crystal & space group & case & theory & average DOS within approximately ±0.2 eV of the Fermi level [states/eV per atom] \\
\hline
L12 YPd3 & Pm-3m & (111) facet, 9.4-Å-thick slab & HSE06 & 0.270 \\
Ti2NbCo & - & (110) film, about 8 Å thick (on the ordered crystal's own axes), with Ir for the outermost Co & LDA & 1.082 \\